| Formula | System | Theory | Remark | Result |
|---|---|---|---|---|
| a-HfO2 with a surface OH coverage of 6.7 per nm² | reaction O-[C4H12NSi]* + Ru(EtCp)2 → O-Ru(EtCp)* + [C4H12NSi]EtCp (Ru(EtCp)2 = bis(ethylcyclopentadienyl)ruthenium) at a full inhibitor layer of bis(dimethylamino)dimethylsilane (bound by SiMe2(NMe2)2 + H* → SiC4H12N* + C2H7N; 1.7 per nm²), 10 Pa gas pressure, 1.19 nm² cell | transition-state theory on r2SCAN+rVV10 | not checked against measurements; from a constrained structure, not a true saddle; one patch of a glass that a learned potential made; with estimated vibrations | log10 of the frequency factor for reaction of the adsorbed molecule in s⁻¹ at 250 °C 12.5; log10 of the rate constant from the adsorbed state in s⁻¹ at 250 °C -38.3 |
| one Sn atom on a free-standing octahedral (1T) PtSe2 monolayer missing one Se atom from its upper face | - | RPBE on r2SCAN+rVV10 geometries | not checked against measurements; from below, a trap on the path costs more to leave; leaving the opening costs more | penetration barrier from above, relative to the landing site 1.79 eV; E_a for penetration of the sheet from below, from the landing site 1.06 eV |